Simulation summary

Crystal  Symmetry  Case  Method  D(E) averaged from about 0.2 eV below to about 0.2 eV above EF [states/eV per atom]
Sb1 Sc5 Te4(100)  I4/m  9.2 Å film  HSE06  0.489